{"compound": "IrGe", "space_group": "F-43m", "method": "MACE-MPA-0 (machine-learned potential)", "bulk modulus [GPa]": 141}
{"compound": "Zr2IrRu3", "space_group": "R-3m", "system": "+0.75% biaxial strain in the (0001) plane", "method": "r2SCAN", "lattice constant a [Å]": 5.179, "lattice constant c [Å]": 12.90, "density [g/cm³]": 11.27, "mean distance to the nearest neighbour [Å]": 2.745, "shortest distance from Ru to its first shell of neighbours [Å]": 2.589, "longest distance from Ru to its first shell of neighbours [Å]": 2.618}
{"compound": "Nb7Cr", "space_group": "I4/mmm", "method": "PBEsol", "elastic constant C33 [GPa]": 271.8, "elastic constant C44 [GPa]": 13.93, "Poisson's ratio (Hill average)": 0.434, "longitudinal speed of sound in a polycrystal [km/s]": 5.048, "transverse speed of sound in a polycrystal [km/s]": 1.726, "elastic Debye temperature [K]": 228.7}
{"compound": "Cd6S2SeTe3", "space_group": "P3m1", "method": "HSE06", "lattice constant a [Å]": 4.429, "lattice constant c [Å]": 21.78, "density [g/cm³]": 5.386, "mean distance to the nearest neighbour [Å]": 2.654, "shortest distance from Se to its first shell of neighbours [Å]": 2.658, "longest distance from Se to its first shell of neighbours [Å]": 2.689}
{"compound": "KMgIrCl6", "space_group": "P312", "system": "on the lattice of RbMgIrCl6", "method": "optB88-vdW", "theoretical band gap [eV]": 2.30}
{"compound": "Ag3TlTiS4", "space_group": "P-43m", "method": "HSE06", "theoretical band gap [eV]": 2.48}
{"compound": "CoAg2Cu2Al5", "space_group": "Cm", "method": "PBEsol", "density of states within about 0.2 eV of the Fermi level [states/eV per atom]": 0.300}
{"compound": "GeSiO4", "space_group": "Cm", "system": "Cm order with 75% unlike pairs", "method": "MACE-MPA-0 (machine-learned potential)", "volume [Å³/atom]": 19.3}
{"compound": "Mg2PbF6", "space_group": "P-31m", "method": "HSE06", "theoretical band gap [eV]": 6.77}
{"compound": "In7GaN5Sb3", "space_group": "R3m", "method": "PET-MAD-S 1.6 (machine-learned potential)", "formation energy [eV/atom]": 0.07}
{"compound": "Pt5NiZn4", "space_group": "P4/mmm", "method": "MACE-MPA-0 (machine-learned potential)", "volume [Å³/atom]": 14.3}
{"compound": "KLaFeCl6", "space_group": "P312", "method": "r2SCAN", "formation energy [eV/atom]": -2.03}
{"compound": "Zn6Sn", "space_group": "R-3m", "method": "r2SCAN", "formation energy [eV/atom]": 0.14}
{"compound": "ordered Sn0.25Si0.75O2", "space_group": "Immm", "system": "uniaxial strain ∥ [100]: -1.5%", "method": "PBEsol", "hole mass (harmonic mean over directions) [m_e]": 1.343, "energy relative to the unstrained cell [meV/atom]": 3.347, "uniaxial stress, positive in tension [GPa]": -7.843}
{"compound": "Ni3AgCu2Al2", "space_group": "R3m", "system": "cell parameters taken from Ni3AgCu2Sn2", "method": "HSE06", "theoretical band gap [eV]": 0.00}
{"compound": "Mg2ScWO6", "space_group": "R3", "system": "ordering with R3 symmetry, 25% of pairs unlike", "method": "SOGGA", "remark": "doubtful: it includes the strain energy of another functional's geometry", "energy relative to the R3 order with 100% unlike pairs [meV/atom]": -2.308}
{"compound": "CaInF6", "space_group": "Fm-3m", "system": "+3% biaxial strain in the (001) plane, other dimensions held", "method": "PBEsol", "remark": "doubtful: the average over energy may be far from the value at the Fermi level itself, and can even change the other way", "density of states within about 0.2 eV of the Fermi level [states/eV per atom]": 1.750}
{"compound": "Zr3ReAl3Si2", "space_group": "P-62m", "system": "ε = +3% along [0001], all other strain components zero", "method": "r2SCAN", "mean distance to the nearest neighbour [Å]": 2.668, "shortest distance from Si to its first shell of neighbours [Å]": 2.585, "longest distance from Si to its first shell of neighbours [Å]": 2.890}
{"compound": "SrBi3Fe3TiO12", "space_group": "R3", "method": "PBEsol", "remark": "doubtful", "volume [Å³/atom]": 11.8}
{"compound": "CoPd2IrGe8", "space_group": "C2", "method": "AM05", "remark": "doubtful: it includes the strain energy of another functional's geometry", "formation energy [eV/atom]": -0.28}
{"compound": "cubic SrVO3", "system": "shear strain of +4.5% between the [110] and [001] directions", "method": "PBEsol", "remark": "doubtful: the k-mesh, or the interpolation on it, may be too coarse", "spin polarisation near the Fermi level [%]": 13.67, "largest spin moment on one atom [μB]": 0.293}
{"compound": "CoIrNi2Cu2", "space_group": "C2/m", "method": "MACE-MPA-0 (machine-learned potential)", "remark": "without LO-TO splitting", "highest zone-center phonon frequency [cm-1]": 249}
{"compound": "Hf2Pd3Au4", "space_group": "C2/m", "system": "uniaxial strain ∥ [010]: +2.4%", "method": "LDA", "density of states within about 0.2 eV of the Fermi level [states/eV per atom]": 0.344}
{"compound": "Cs2KMoF6", "space_group": "Fm-3m", "method": "LDA", "remark": "doubtful: the result may have an error that comes from the set-up or the analysis", "largest spin moment on one atom [μB]": 1.645}